Calculated properties

1. MoSi₈VW₂ (space group P2/m, no. 10), +2% isotropic strain within the (010) plane: PET-MAD-S 1.6 (machine-learned potential) V/N 13.5 Å^3/atom
2. Al₃AsP₂ (space group P3m1, no. 156), -2.4% isotropic strain within the (0001) plane: DFT-PBE calculated min. direct gap 2.344 eV